Formula & Symmetry & System & Method & Remark & Result \\
\hline
ZrRuSi$_{2}$ & #166 & - & HSE06 & - & average DOS within approximately ±0.2 eV of the Fermi level 0.318 states/eV per atom; average Fermi velocity 4.809 10⁵ m/s; G$_{Hill}$ 77.77 GPa; Young's modulus (Voigt–Reuss–Hill average) 204.3 GPa; elastic modulus C$_{11}$ 332.1 GPa; elastic modulus C$_{12}$ 186.3 GPa \\
BaLaAu$_{2}$Sn$_{2}$ & #164 & - & PBEsol & - & average DOS within approximately ±0.2 eV of the Fermi level 0.436 states/eV per atom; G$_{Hill}$ 29.37 GPa; Young's modulus (Voigt–Reuss–Hill average) 75.05 GPa; elastic modulus C$_{11}$ 127.3 GPa; elastic modulus C$_{12}$ 39.11 GPa; elastic modulus C$_{13}$ 37.87 GPa \\
PdFeOTe & #129 & uniaxial strain ∥ [110]: -1.5% & optB88-vdW+U & - & average DOS within approximately ±0.2 eV of the Fermi level 0.424 states/eV per atom; spin polarisation in the vicinity of the Fermi level 0.08 %; maximum atom-resolved spin moment 3.841 μ_B \\
TaN$_{2}$F$_{4}$ & #2 & uniaxial strain ∥ [001]: +1.5% & rVV10 & - & average DOS within approximately ±0.2 eV of the Fermi level 0.684 states/eV per atom; total energy per atom referenced to zero strain 0.231 meV per atom; uniaxial stress (tension positive) 0.170 GPa \\
WMoCuPt & #47 & - & vdW-DF-cx & - & average DOS within approximately ±0.2 eV of the Fermi level 0.760 states/eV per atom; average Fermi velocity 4.142 10⁵ m/s \\
Y$_{5}$Mg & #187 & - & HSEsol+SOC & - & average DOS within approximately ±0.2 eV of the Fermi level 1.360 states/eV per atom \\
Sr$_{2}$Au & #225 & fixed Sr$_{2}$Ir cell & LDA & - & average DOS within approximately ±0.2 eV of the Fermi level 0.842 states/eV per atom; average Fermi velocity 4.751 10⁵ m/s \\
NiCu$_{2}$Pt & #123 & - & optB86b-vdW & - & average DOS within approximately ±0.2 eV of the Fermi level 1.297 states/eV per atom; average Fermi velocity 2.615 10⁵ m/s \\
V$_{2}$Pt$_{3}$ & #139 & - & HSE06 & - & average DOS within approximately ±0.2 eV of the Fermi level 0.448 states/eV per atom; G$_{Hill}$ 130.9 GPa; Young's modulus (Voigt–Reuss–Hill average) 338.1 GPa; elastic modulus C$_{11}$ 575.1 GPa; elastic modulus C$_{12}$ 103.1 GPa; elastic modulus C$_{13}$ 161.1 GPa \\
W$_{2}$RuNi & #25 & uniaxial strain ∥ [001]: +1% & revTPSS & doubtful: the average over energy may be far from the value at the Fermi level itself, and can even change the other way & average DOS within approximately ±0.2 eV of the Fermi level 0.928 states/eV per atom \\
LaCoNiP2 & I-4m2 & - & r2SCAN & - & average DOS within approximately ±0.2 eV of the Fermi level 0.423 states/eV per atom; spin polarisation in the vicinity of the Fermi level 10.10 %; maximum atom-resolved spin moment 1.210 μ_B \\
Hf$_{3}$ZrAl$_{2}$ & #164 & - & WC & - & average DOS within approximately ±0.2 eV of the Fermi level 0.907 states/eV per atom \\
Mg3Al & Fm-3m & - & r2SCAN & - & average DOS within approximately ±0.2 eV of the Fermi level 0.363 states/eV per atom; average Fermi velocity 11.65 10⁵ m/s \\
Ba$_{2}$PtSi & #160 & - & OFR2 & - & average DOS within approximately ±0.2 eV of the Fermi level 0.757 states/eV per atom; average Fermi velocity 2.742 10⁵ m/s \\
WZrTa$_{2}$Ge$_{2}$ & #107 & fixed HfZrTa$_{2}$Ge$_{2}$ cell & PBEsol & - & average DOS within approximately ±0.2 eV of the Fermi level 0.623 states/eV per atom \\
Ti$_{5}$Co & #123 & - & LDA (VWN) & - & average DOS within approximately ±0.2 eV of the Fermi level 1.327 states/eV per atom; maximum atom-resolved spin moment 0.000 μ_B \\
tetragonal Ag4CuGaAs & P4/mmm & - & LDA & - & average DOS within approximately ±0.2 eV of the Fermi level 0.337 states/eV per atom \\
ScYInGa & #99 & - & PBEsol & - & average DOS within approximately ±0.2 eV of the Fermi level 0.536 states/eV per atom; average Fermi velocity 3.708 10⁵ m/s; G$_{Hill}$ 28.66 GPa; Young's modulus (Voigt–Reuss–Hill average) 75.96 GPa; elastic modulus C$_{11}$ 86.73 GPa; elastic modulus C$_{12}$ 64.17 GPa \\
Hf$_{3}$SiC & #221 & - & OFR2 & - & average DOS within approximately ±0.2 eV of the Fermi level 0.730 states/eV per atom \\
ZrZnPb$_{2}$ & #123 & at 1.5 GPa & MS-PBEl & - & average DOS within approximately ±0.2 eV of the Fermi level 0.611 states/eV per atom \\
Re$_{3}$Sn & #223 & - & HSE12 & - & average DOS within approximately ±0.2 eV of the Fermi level 0.777 states/eV per atom \\
CuAl & #38 & - & PBEsol & - & average DOS within approximately ±0.2 eV of the Fermi level 0.288 states/eV per atom \\
InB$_{2}$P$_{2}$Sb & #156 & - & r2SCAN+D4 & - & average DOS within approximately ±0.2 eV of the Fermi level 0.095 states/eV per atom \\
VGeW & #107 & - & HSE06 & - & average DOS within approximately ±0.2 eV of the Fermi level 0.711 states/eV per atom; average Fermi velocity 4.809 10⁵ m/s \\
SrCa$_{2}$Tl$_{2}$As$_{4}$ & #12 & - & WC & - & average DOS within approximately ±0.2 eV of the Fermi level 0.067 states/eV per atom \\
NiCo$_{2}$GeSi$_{2}$ & #99 & - & HISS & - & average DOS within approximately ±0.2 eV of the Fermi level 0.162 states/eV per atom; spin polarisation in the vicinity of the Fermi level 40.83 %; maximum atom-resolved spin moment 1.157 μ_B \\
ZrTi2CuN & P4/mmm & - & HSE06 & - & average DOS within approximately ±0.2 eV of the Fermi level 0.414 states/eV per atom; G$_{Hill}$ 106.1 GPa; Young's modulus (Voigt–Reuss–Hill average) 264.8 GPa; elastic modulus C$_{11}$ 350.4 GPa; elastic modulus C$_{12}$ 102.0 GPa; elastic modulus C$_{13}$ 72.79 GPa \\
SrAgZn$_{2}$Ga & #44 & - & r2SCAN+SOC & - & average DOS within approximately ±0.2 eV of the Fermi level 0.427 states/eV per atom \\
LiAg$_{2}$Si & #225 & - & AM05 & - & average DOS within approximately ±0.2 eV of the Fermi level 0.236 states/eV per atom; average Fermi velocity 11.15 10⁵ m/s \\
Co$_{2}$NiAl & #123 & [110] axis strained by -3%, remaining dimensions unchanged & r2SCAN+rVV10 & - & average DOS within approximately ±0.2 eV of the Fermi level 0.651 states/eV per atom; average Fermi velocity 2.587 10⁵ m/s; spin polarisation in the vicinity of the Fermi level -65.42 %; maximum atom-resolved spin moment 1.639 μ_B \\
AuPd & #156 & - & r2SCAN & - & average DOS within approximately ±0.2 eV of the Fermi level 0.955 states/eV per atom; average Fermi velocity 3.485 10⁵ m/s; Drude plasma energy ħω_p averaged over directions 5.308 eV; Drude plasma frequency for light polarized in the basal plane 5.574 eV; Drude ħω_p (c-axis component) 4.731 eV; (ρλ)_avg over directions 9.768 10⁻¹⁶ Ω m² \\
BaLaZn$_{2}$Si$_{2}$ & #164 & +1% (0001) biaxial strain & PBEsol & - & average DOS within approximately ±0.2 eV of the Fermi level 0.633 states/eV per atom; total energy per atom referenced to zero strain 2.103 meV per atom; average in-plane normal stress (+ tensile, − compressive) 1.391 GPa \\